| crystal | symmetry | case | functional | result |
|---|---|---|---|---|
| La4Ti3O12 | No. 148 | +0.75% biaxial strain in the (0001) plane | PET-OMAD-S (machine-learned potential) | E_strain 1.176 meV atom⁻¹; average in-plane stress (σ_xx + σ_yy)/2 (tensile > 0) 1.927 GPa |
| Ca4H6BrCl | No. 12 | +1.5% biaxial strain in the (010) plane | DFT-PBEsol | E_strain 1.722 meV atom⁻¹; average in-plane stress (σ_xx + σ_yy)/2 (tensile > 0) 1.270 GPa |
| CdZn7Se2Te6 | No. 25 | +1.6% biaxial strain in the (010) plane | DFT-PBEsol | E_strain 4.092 meV atom⁻¹; average in-plane stress (σ_xx + σ_yy)/2 (tensile > 0) 1.492 GPa |
| Ag2AlBS4 | No. 82 | -0.75% biaxial strain in the (001) plane | DFT-PBEsol | E_strain 0.558 meV atom⁻¹; average in-plane stress (σ_xx + σ_yy)/2 (tensile > 0) -0.663 GPa |
| In2Ga2PAs3 | No. 160 | +3% biaxial strain in the (10-10) plane | PET-OMAD-S (machine-learned potential) | E_strain 15.30 meV atom⁻¹; average in-plane stress (σ_xx + σ_yy)/2 (tensile > 0) 3.197 GPa |
| brookite (titanium(IV) oxide) | - | -0.8% uniaxial strain along [001] | GFN1-xTB (tight binding) | E_strain 0.403 meV atom⁻¹; uniaxial stress σ (positive in tension) -1.565 GPa |
| BeAg2GeS4 | I-4 | +1.12% shear strain between [110] and [001] | PET-MAD-S 1.6 (machine-learned potential) | E_strain 0.195 meV atom⁻¹; shear stress 0.289 GPa |
| Ti2Sn2Te3SSe4 | P1 | +3.6% shear strain between [010] and [001] | SevenNet-l3i5 (machine-learned potential) | E_strain 0.886 meV atom⁻¹; shear stress 0.215 GPa |
| chalcopyrite CdGeP2 | I-42d | -3% biaxial strain in the (110) plane | MACE-MPA-0 (machine-learned potential) | E_strain 13.17 meV atom⁻¹; average in-plane stress (σ_xx + σ_yy)/2 (tensile > 0) -3.028 GPa |
| Sr4As2ClBr | No. 10 | -1% biaxial strain in the (100) plane | PET-MAD-S 1.6 (machine-learned potential) | E_strain 1.613 meV atom⁻¹; average in-plane stress (σ_xx + σ_yy)/2 (tensile > 0) -0.763 GPa |
| chalcopyrite zinc tin diarsenide | - | +0.5% biaxial strain in the (001) plane | DFT-r2SCAN | E_strain 0.360 meV atom⁻¹; average in-plane stress (σ_xx + σ_yy)/2 (tensile > 0) 0.461 GPa |
| InAl2N3 | No. 164 | +2% uniaxial strain along [1-100] | rMS-RPBEl | E_strain 3.965 meV atom⁻¹; uniaxial stress σ (positive in tension) 6.546 GPa |
| CsAg2RhF6 | No. 148 | +1.6% uniaxial strain along [11-20], other dimensions held | r²SCAN+rVV10+SOC | E_strain 1.085 meV atom⁻¹; uniaxial stress σ (positive in tension) 1.249 GPa |
| InGa2AlSb2As2 | Cm | -3% uniaxial strain along [001] | SevenNet-0 (machine-learned potential) | E_strain 4.112 meV atom⁻¹; uniaxial stress σ (positive in tension) -1.512 GPa |
| CdZn4S3Te2 | No. 160 | +0.75% biaxial strain in the (11-20) plane | DFT-r2SCAN | E_strain 0.929 meV atom⁻¹; average in-plane stress (σ_xx + σ_yy)/2 (tensile > 0) 0.814 GPa |
| Cu2Al2S3Te | No. 5 | +2.25% biaxial strain in the (100) plane, other dimensions held | DFT (LDA) | E_strain 10.92 meV atom⁻¹; average in-plane stress (σ_xx + σ_yy)/2 (tensile > 0) 3.731 GPa |
| Zn4S2SeTe | No. 6 | +1.6% uniaxial strain along [100], other dimensions held | DFT (LDA) | E_strain 2.360 meV atom⁻¹; uniaxial stress σ (positive in tension) 2.177 GPa |
| Na2Ga2O2SSe | No. 6 | +2% biaxial strain in the (001) plane, other dimensions held | MACE-MPA-0 (machine-learned potential) | E_strain 4.969 meV atom⁻¹; average in-plane stress (σ_xx + σ_yy)/2 (tensile > 0) 1.937 GPa |
| B1 barium monotelluride | - | +0.75% biaxial strain in the (001) plane | DFT-PBEsol | E_strain 0.981 meV atom⁻¹; average in-plane stress (σ_xx + σ_yy)/2 (tensile > 0) 0.609 GPa |
| AgTlTe | No. 62 | +0.8% biaxial strain in the (001) plane | DFT-PBEsol | E_strain 0.289 meV atom⁻¹; average in-plane stress (σ_xx + σ_yy)/2 (tensile > 0) 0.211 GPa |
| distrontium germanide | No. 225 | -1% uniaxial strain along [111] | SevenNet-0 (machine-learned potential) | E_strain 0.158 meV atom⁻¹; uniaxial stress σ (positive in tension) -0.136 GPa |
| InGa3P3As | Amm2 | +0.5% uniaxial strain along [001] | DFT-r2SCAN | E_strain 0.152 meV atom⁻¹; uniaxial stress σ (positive in tension) 0.440 GPa |
| Cu4ZrS4 | No. 121 | -0.8% biaxial strain in the (110) plane | DFT-r2SCAN | E_strain 1.097 meV atom⁻¹; average in-plane stress (σ_xx + σ_yy)/2 (tensile > 0) -1.212 GPa |
| B4 magnesium selenide | - | +1.5% uniaxial strain along [11-20], other dimensions held | DFT-r2SCAN | E_strain 1.329 meV atom⁻¹; uniaxial stress σ (positive in tension) 1.107 GPa |
| PbCd3Se2S2 | C2 | +1.5% shear strain between [001] and [010] | DFT-r2SCAN | E_strain 0.228 meV atom⁻¹; shear stress 0.169 GPa |
| zinc-blende gallium mononitride | - | +2.25% uniaxial strain along [111] | TM | E_strain 6.342 meV atom⁻¹; uniaxial stress σ (positive in tension) 7.502 GPa |
| dilithium oxide | No. 136 | -3.6% biaxial strain in the (110) plane, other dimensions held | rigid-ion Morse (force field) | E_strain 26.81 meV atom⁻¹; average in-plane stress (σ_xx + σ_yy)/2 (tensile > 0) -13.48 GPa |
| HfNiP | No. 187 | +2.4% biaxial strain in the (0001) plane | PET-OMAD-S (machine-learned potential) | E_strain 17.68 meV atom⁻¹; average in-plane stress (σ_xx + σ_yy)/2 (tensile > 0) 8.151 GPa |
| Hf2ZrGa3Al6 | No. 69 | -0.8% biaxial strain in the (001) plane | PET-MAD-S 1.6 (machine-learned potential) | E_strain 1.993 meV atom⁻¹; average in-plane stress (σ_xx + σ_yy)/2 (tensile > 0) -2.357 GPa |
| orthorhombic perovskite lanthanum gallium oxide | - | +4.5% shear strain between [001] and [010] | DFT-PBEsol | E_strain 6.992 meV atom⁻¹; shear stress 4.227 GPa |
| MoP2 | Cmc21 | +1% biaxial strain in the (100) plane | PET-MAD-S 1.6 (machine-learned potential) | E_strain 3.075 meV atom⁻¹; average in-plane stress (σ_xx + σ_yy)/2 (tensile > 0) 3.179 GPa |
| Cs2CdS2 | No. 72 | -0.8% biaxial strain in the (010) plane | DFT-PBEsol | E_strain 0.554 meV atom⁻¹; average in-plane stress (σ_xx + σ_yy)/2 (tensile > 0) -0.334 GPa |